Simulation summary

Task: estimate the DFT (r2SCAN) result for PtNiAs2 in P-3m1.
Answer: theoretical E_gap 0.00 eV

Task: estimate the DFT (PBEsol) result for ordered ScAl0.75Ga0.25O3 in P-1.
Answer: hole effective mass (harmonic mean over directions) 1.163 m0, Hill shear modulus 112.5 GPa, E_VRH 287.1 GPa, ν (Hill average) 0.277 and isotropic aggregate V_P 8.899 km s⁻¹

Task: estimate the hybrid DFT (HSE06) result for ZrHfNbN3 in P3m1 (-2.25% biaxial strain in the (0001) plane, other dimensions held).
Answer: electronic DOS in a window of about ±0.2 eV centered on the Fermi energy 0.269 states/eV per atom, E(ε) − E(0) 26.06 meV atom⁻¹ and half-trace of the in-plane stress tensor (compression negative) -16.88 GPa

Q: What does DFT (r2SCAN) give for HfTa3Pt8 in Immm?
A: The E_form is -0.90 eV/atom.

Task: estimate the DFT (r2SCAN) result for BeCN2 in I-4m2 (+1% uniaxial strain along [001]).
Answer: a-axis length 2.961 Å, c 8.673 Å, D_calc 2.142 g/cm^3, average nearest-neighbor distance 1.357 Å, minimum first-shell distance around C 1.225 Å and longest C–neighbour distance in the first coordination sphere 1.225 Å

Q: What does DFT (PBEsol) give for AuCu in Pmmn?
A: The electronic DOS in a window of about ±0.2 eV centered on the Fermi energy is 0.268 states/eV per atom, the average Fermi velocity is 9.839 10⁵ m/s, the unscreened plasma energy averaged over polarisation directions is 7.705 eV and the ρ_0λ averaged over transport directions is 9.181 10⁻¹⁶ Ω m².

Q: What does DFT (r2SCAN) give for HfZnO3 in R3c?
A: The D_calc is 8.398 g/cm^3, the average nearest-neighbor distance is 2.002 Å, the a-axis length is 5.283 Å, the c is 14.33 Å and the mean distance d_avg of the 6 nearest atoms from the Hf site is 2.091 Å.

Q: What does PET-OMat-S (machine-learned potential) give for CaVPt2Sn in I-4m2?
A: The lowest optical-branch frequency at the BZ center (negative for an imaginary mode) is 73.48 cm^-1.